According to PET-MAD-S 1.6 (machine-learned potential), GeSc2Te4 (I-4m2) (remark: without LO-TO splitting) has an ω_max(Γ) of 219 1/cm.
At the PET-OMAD-S (machine-learned potential) level, TaSiC2 (P3m1) shows a Voigt–Reuss–Hill shear modulus of 87.88 GPa, an E_VRH of 231.3 GPa, a C11 of 356.1 GPa, a C12 of 116.3 GPa, a C13 of 135.7 GPa and a C33 of 401.1 GPa.
At the r2SCAN+rVV10 level, H2FeO2 (P-3m1, no. 164) shows a magnetic moment per atom of 0.80 Bohr magnetons per atom.
According to DFT-PBE, Zr2Nb3N5 (R-3m, no. 166) has an a of 3.181 angstrom, a cell length c of 38.67 angstrom, a crystallographic density Dx of 7.808 g/cm3 and an average nearest-neighbor distance of 2.234 angstrom.
At the HSE06@PBE level, CsSr2AsCl2 (P-6m2, no. 187) (strained +1.5% in shear between [0001] and [1-100]) shows a calculated bandgap energy of 1.17 eV.
According to PET-OMAD-S (machine-learned potential), HgZnGaSb2 (P2/m, no. 10) has a lowest optical-branch frequency at the BZ center (negative for an imaginary mode) of -26.26 1/cm.
At the DFT-PBE level, Li2SrTa2Te7 (I4/mmm, no. 139) shows a mean density of states in a window of roughly ±0.4 eV centred on EF of 0.451 states/eV per atom.
At the MACE-MPA-0 (machine-learned potential) level, GaAl2N3 (Cmc21) (-2.4% biaxial strain in the (001) plane) shows an E_strained − E_unstrained of 17.97 meV/atom and an average in-plane stress (tensile positive) of -11.45 GPa.
At the PET-MAD-S 1.6 (machine-learned potential) level, Ag2FCl (R-3m, no. 166) shows a volume of 17.6 Å3/atom.
According to SevenNet-l3i5 (machine-learned potential), PdRu3Ge2Si2 (Pm, no. 6) has a bulk modulus of 170 GPa.
According to DFT-PBE, Fe2CrCGe (Cmcm, no. 63) has a volume of 10.8 Å3/atom.
At the PET-OMat-S (machine-learned potential) level, RuRhCo2 (P4/mmm, no. 123) shows a lowest optical-branch frequency at the BZ center (negative for an imaginary mode) of 135.7 1/cm.